Computed values

PBEsol+SOC gives TiCoS<sub>2</sub> (space group No. 162) a calculated VBM–CBM gap of 0.00 eV.
HSE06 predicts that LaLiSTe (space group R-3m) has a calculated VBM–CBM gap of 2.90 eV.
HSE06 predicts that SrMnCoP<sub>2</sub> (space group No. 119) has a calculated VBM–CBM gap of 0.00 eV.
r2SCAN predicts that RbRaF<sub>6</sub> (space group No. 200) (-1% [001] uniaxial strain) has a calculated VBM–CBM gap of 0.00 eV.